DFT results

compound & symmetry & system & method & result \\
\hline
CuO & I4/m & - & GGA-PBEsol & density of states within about 0.4 eV of the Fermi level 0.547 states/eV per atom \\
InGaSe3 & C2/m & sheet, 2 layers & EV93 & ionization potential 5.79 eV \\